| Compound | Symmetry | Functional | Formation energy [eV/atom] |
|---|---|---|---|
| Rb₆H₄IBr | C2/m | DFT-PBEsol | -0.68 |